{"compound": "MgHgS2", "system": "(010) film, about 9 Å thick (on the ordered crystal's own axes), with Cd for the outermost Hg", "method": "DFT (LDA)", "electron affinity [eV]": 4.6}